{"formula": "NbV4Cr5", "sg": "P4/mmm", "xc": "r2SCAN meta-GGA", "electrons per atom (filled shells, Nb 4d)": 4.3, "band centre from the Fermi level (filled shells, Nb 4d) [eV]": -2.25, "electrons per atom (filled shells, V 3d)": 3.9, "band centre from the Fermi level (filled shells, V 3d) [eV]": -1.51, "electrons per atom (filled shells, Cr 3d)": 5.2, "band centre from the Fermi level (filled shells, Cr 3d) [eV]": -1.60}
{"formula": "Mg2Sc3VS8", "sg": "R-3m, no. 166", "xc": "r2SCAN meta-GGA", "electrons per atom (filled shells, Sc 3d)": 1.6, "electrons per atom (filled shells, V 3d)": 3.5, "band centre from the valence band top (filled shells, V 3d) [eV]": -1.62, "electrons per atom (filled shells, S 3p)": 5.0, "band centre from the valence band top (filled shells, S 3p) [eV]": -2.55}
{"formula": "LaRuGa3", "sg": "Pm-3m, no. 221", "xc": "r2SCAN meta-GGA", "electrons per atom (filled shells, La 5d)": 2.3, "band centre from the Fermi level (filled shells, La 5d) [eV]": -2.63, "electrons per atom (filled shells, La 4f)": 0.2, "band centre from the Fermi level (filled shells, La 4f) [eV]": -1.83, "electrons per atom (filled shells, Ru 4d)": 7.5, "band centre from the Fermi level (filled shells, Ru 4d) [eV]": -3.34}
{"formula": "alpha-cristobalite BeF2", "sg": "P41212", "xc": "r2SCAN meta-GGA", "electrons per atom (filled shells, F 2p)": 5.6, "band centre from the valence band top (filled shells, F 2p) [eV]": -1.73}
{"formula": "Ba3Rh2Hg2", "sg": "C2/m, no. 12", "xc": "r2SCAN meta-GGA", "electrons per atom (filled shells, Ba 5p)": 6.0, "band centre from the Fermi level (filled shells, Ba 5p) [eV]": -13.93, "electrons per atom (filled shells, Rh 4d)": 8.7, "band centre from the Fermi level (filled shells, Rh 4d) [eV]": -1.96, "electrons per atom (filled shells, Hg 5d)": 10, "band centre from the Fermi level (filled shells, Hg 5d) [eV]": -7.59}
{"formula": "Hf4SiC2", "sg": "Cmcm", "xc": "r2SCAN meta-GGA", "electrons per atom (filled shells, Hf 5d)": 3.0, "band centre from the Fermi level (filled shells, Hf 5d) [eV]": -2.85, "electrons per atom (filled shells, Si 3p)": 3.0, "band centre from the Fermi level (filled shells, Si 3p) [eV]": -3.06, "electrons per atom (filled shells, C 2p)": 3.3, "band centre from the Fermi level (filled shells, C 2p) [eV]": -3.31}
{"formula": "Heusler Pd2TiSn", "xc": "r2SCAN meta-GGA", "electrons per atom (filled shells, Sn 5p)": 3.1, "band centre from the Fermi level (filled shells, Sn 5p) [eV]": -3.78}
{"formula": "SrPb3I8", "sg": "R-3m", "xc": "r2SCAN+rVV10", "electrons per atom (filled shells, Pb 6s)": 2.0, "band centre from the valence band top (filled shells, Pb 6s) [eV]": -6.81, "electrons per atom (filled shells, Pb 6p)": 1.6, "electrons per atom (filled shells, I 5p)": 5.4, "band centre from the valence band top (filled shells, I 5p) [eV]": -1.42}
{"formula": "CaNi4GeP2", "sg": "P4/mmm", "xc": "r2SCAN meta-GGA", "electrons per atom (filled shells, Ni 3d)": 8.9, "band centre from the Fermi level (filled shells, Ni 3d) [eV]": -2.26, "electrons per atom (filled shells, Ge 4s)": 1.5, "band centre from the Fermi level (filled shells, Ge 4s) [eV]": -9.82, "electrons per atom (filled shells, Ge 4p)": 3.2, "band centre from the Fermi level (filled shells, Ge 4p) [eV]": -4.23}
{"formula": "La2Mg16Al", "sg": "R3m, no. 160", "xc": "r2SCAN meta-GGA", "electrons per atom (filled shells, La 5d)": 3.1, "band centre from the Fermi level (filled shells, La 5d) [eV]": -1.27, "electrons per atom (filled shells, La 4f)": 0.1, "band centre from the Fermi level (filled shells, La 4f) [eV]": -0.84, "electrons per atom (filled shells, Al 3p)": 3.5, "band centre from the Fermi level (filled shells, Al 3p) [eV]": -2.15}
{"formula": "Sc5Pd4Au", "sg": "P4/mmm, no. 123", "xc": "r2SCAN meta-GGA", "electrons per atom (filled shells, Sc 3d)": 1.8, "band centre from the Fermi level (filled shells, Sc 3d) [eV]": -2.43, "electrons per atom (filled shells, Pd 4d)": 9.3, "band centre from the Fermi level (filled shells, Pd 4d) [eV]": -3.72, "electrons per atom (filled shells, Au 5d)": 9.6, "band centre from the Fermi level (filled shells, Au 5d) [eV]": -5.24}
{"formula": "KLaSiS4", "sg": "P21", "xc": "r2SCAN+rVV10", "electrons per atom (filled shells, K 3p)": 6.0, "band centre from the valence band top (filled shells, K 3p) [eV]": -12.72, "electrons per atom (filled shells, La 5d)": 1.7, "electrons per atom (filled shells, La 4f)": 0.2, "band centre from the valence band top (filled shells, La 4f) [eV]": -1.22, "electrons per atom (filled shells, Si 3p)": 2.2}
{"formula": "YPdIn5", "sg": "P4/mmm, no. 123", "xc": "r2SCAN meta-GGA", "electrons per atom (filled shells, Y 4d)": 2.4, "band centre from the Fermi level (filled shells, Y 4d) [eV]": -2.53, "electrons per atom (filled shells, Pd 4d)": 9.3, "band centre from the Fermi level (filled shells, Pd 4d) [eV]": -3.78, "electrons per atom (filled shells, In 5s)": 1.1, "band centre from the Fermi level (filled shells, In 5s) [eV]": -5.90}
{"formula": "Sr2Au5Zn5", "sg": "Pmmm", "xc": "r2SCAN meta-GGA", "electrons per atom (filled shells, Au 5d)": 9.8, "band centre from the Fermi level (filled shells, Au 5d) [eV]": -4.89, "electrons per atom (filled shells, Zn 3d)": 10, "band centre from the Fermi level (filled shells, Zn 3d) [eV]": -7.65}
{"formula": "CsCdRuBr6", "sg": "C2, no. 5", "xc": "r2SCAN+rVV10", "electrons per atom (filled shells, Cs 5p)": 6.0, "band centre from the valence band top (filled shells, Cs 5p) [eV]": -7.93, "electrons per atom (filled shells, Cd 4d)": 10, "band centre from the valence band top (filled shells, Cd 4d) [eV]": -8.05, "electrons per atom (filled shells, Ru 4d)": 6.7, "band centre from the valence band top (filled shells, Ru 4d) [eV]": -2.15}
{"formula": "Ba4Ga3Si", "sg": "Pmm2", "xc": "r2SCAN meta-GGA", "electrons per atom (filled shells, Ba 5p)": 6.0, "band centre from the Fermi level (filled shells, Ba 5p) [eV]": -14.09, "electrons per atom (filled shells, Ga 4s)": 1.4, "band centre from the Fermi level (filled shells, Ga 4s) [eV]": -5.75, "electrons per atom (filled shells, Ga 4p)": 2.8, "band centre from the Fermi level (filled shells, Ga 4p) [eV]": -1.63}
{"formula": "Zn5Ga6", "sg": "C2/m, no. 12", "xc": "r2SCAN meta-GGA", "electrons per atom (filled shells, Zn 3d)": 10, "band centre from the Fermi level (filled shells, Zn 3d) [eV]": -7.71, "electrons per atom (filled shells, Ga 4s)": 1.4, "band centre from the Fermi level (filled shells, Ga 4s) [eV]": -6.04, "electrons per atom (filled shells, Ga 4p)": 2.5, "band centre from the Fermi level (filled shells, Ga 4p) [eV]": -3.72}
{"formula": "TaNb3In2C2", "sg": "P3m1, no. 156", "xc": "r2SCAN meta-GGA", "electrons per atom (filled shells, In 5p)": 2.2, "band centre from the Fermi level (filled shells, In 5p) [eV]": -3.44, "electrons per atom (filled shells, C 2p)": 3.2, "band centre from the Fermi level (filled shells, C 2p) [eV]": -4.91}
{"formula": "Pd8CuAl2", "sg": "C2/m, no. 12", "xc": "r2SCAN meta-GGA", "electrons per atom (filled shells, Pd 4d)": 9.4, "band centre from the Fermi level (filled shells, Pd 4d) [eV]": -2.83, "electrons per atom (filled shells, Cu 3d)": 9.8, "band centre from the Fermi level (filled shells, Cu 3d) [eV]": -2.11, "electrons per atom (filled shells, Al 3p)": 2.0, "band centre from the Fermi level (filled shells, Al 3p) [eV]": -4.09}
{"formula": "BaSrSn2", "sg": "Amm2, no. 38", "xc": "r2SCAN meta-GGA", "electrons per atom (filled shells, Ba 5p)": 6.0, "band centre from the Fermi level (filled shells, Ba 5p) [eV]": -14.18, "electrons per atom (filled shells, Sn 5s)": 1.6, "band centre from the Fermi level (filled shells, Sn 5s) [eV]": -7.26, "electrons per atom (filled shells, Sn 5p)": 3.6, "band centre from the Fermi level (filled shells, Sn 5p) [eV]": -1.98}
{"formula": "IrZnBi", "sg": "I4/mmm, no. 139", "xc": "r2SCAN meta-GGA", "electrons per atom (filled shells, Ir 5d)": 8.4, "band centre from the Fermi level (filled shells, Ir 5d) [eV]": -2.62, "electrons per atom (filled shells, Zn 3d)": 10, "band centre from the Fermi level (filled shells, Zn 3d) [eV]": -7.57, "electrons per atom (filled shells, Bi 6s)": 1.9, "band centre from the Fermi level (filled shells, Bi 6s) [eV]": -11.19}
{"formula": "LiIr5Be6", "sg": "Immm, no. 71", "xc": "r2SCAN meta-GGA", "electrons per atom (filled shells, Ir 5d)": 8.0, "band centre from the Fermi level (filled shells, Ir 5d) [eV]": -2.89}
{"formula": "LiEuSiO4", "sg": "P21/c", "xc": "r2SCAN meta-GGA", "electrons per atom (filled shells, Eu 5d)": 1.1, "band centre from the valence band top (filled shells, Eu 5d) [eV]": -3.05, "electrons per atom (filled shells, Eu 4f)": 6.2, "band centre from the valence band top (filled shells, Eu 4f) [eV]": -0.79, "electrons per atom (filled shells, Si 3p)": 0.9, "band centre from the valence band top (filled shells, Si 3p) [eV]": -4.04}
{"formula": "CrN2Se2", "sg": "C2/m, no. 12", "xc": "r2SCAN+rVV10", "electrons per atom (filled shells, Cr 3d)": 4.7, "band centre from the Fermi level (filled shells, Cr 3d) [eV]": -1.84, "electrons per atom (filled shells, N 2p)": 3.0, "band centre from the Fermi level (filled shells, N 2p) [eV]": -6.37, "electrons per atom (filled shells, Se 4p)": 4.3, "band centre from the Fermi level (filled shells, Se 4p) [eV]": -2.52}
{"formula": "MnFe3O5", "sg": "Cmcm, no. 63", "xc": "r2SCAN+U", "electrons per atom (filled shells, Mn 3d)": 5.2, "band centre from the valence band top (filled shells, Mn 3d) [eV]": -3.12, "electrons per atom (filled shells, Fe 3d)": 5.8, "band centre from the valence band top (filled shells, Fe 3d) [eV]": -5.65, "electrons per atom (filled shells, O 2p)": 5.2, "band centre from the valence band top (filled shells, O 2p) [eV]": -4.15}
{"formula": "TiMo5", "sg": "C2/m", "xc": "r2SCAN meta-GGA", "electrons per atom (filled shells, Ti 3d)": 2.8, "band centre from the Fermi level (filled shells, Ti 3d) [eV]": -1.80, "electrons per atom (filled shells, Mo 4d)": 5.2, "band centre from the Fermi level (filled shells, Mo 4d) [eV]": -2.52}
{"formula": "Sc2I3", "sg": "C2/m, no. 12", "xc": "r2SCAN+rVV10", "electrons per atom (filled shells, Sc 3d)": 1.8, "band centre from the valence band top (filled shells, Sc 3d) [eV]": -1.80, "electrons per atom (filled shells, I 5p)": 5.3, "band centre from the valence band top (filled shells, I 5p) [eV]": -3.84}
{"formula": "NbFeIrPt", "sg": "I-4m2", "xc": "r2SCAN meta-GGA", "electrons per atom (filled shells, Nb 4d)": 4.2, "band centre from the Fermi level (filled shells, Nb 4d) [eV]": -3.20, "electrons per atom (filled shells, Fe 3d)": 6.6, "band centre from the Fermi level (filled shells, Fe 3d) [eV]": -2.97, "electrons per atom (filled shells, Ir 5d)": 8.0, "band centre from the Fermi level (filled shells, Ir 5d) [eV]": -3.23}
{"formula": "CoPTe", "sg": "Pmn21, no. 31", "xc": "r2SCAN meta-GGA", "electrons per atom (filled shells, Te 5p)": 4.0, "band centre from the Fermi level (filled shells, Te 5p) [eV]": -4.55}
{"formula": "Ta6Nb", "sg": "R-3", "xc": "r2SCAN meta-GGA", "electrons per atom (filled shells, Ta 5d)": 4.0, "band centre from the Fermi level (filled shells, Ta 5d) [eV]": -1.71, "electrons per atom (filled shells, Nb 4d)": 4.3, "band centre from the Fermi level (filled shells, Nb 4d) [eV]": -1.64}
{"formula": "Ba2Mg3AgSn4", "sg": "P-4m2", "xc": "r2SCAN meta-GGA", "electrons per atom (filled shells, Sn 5p)": 3.8, "band centre from the Fermi level (filled shells, Sn 5p) [eV]": -1.88}
{"formula": "La2Ru3Ga9", "sg": "Cmcm, no. 63", "xc": "r2SCAN meta-GGA", "electrons per atom (filled shells, Ga 4s)": 1.0, "band centre from the Fermi level (filled shells, Ga 4s) [eV]": -6.45, "electrons per atom (filled shells, Ga 4p)": 2.0, "band centre from the Fermi level (filled shells, Ga 4p) [eV]": -3.48}